[WC] MnTa2W3 (R-3m): density of states within about 0.2 eV of the Fermi energy = 1.018 states/eV per atom, spin polarization near E_F = 27.84 %, largest atomic spin magnetic moment = 1.344 μB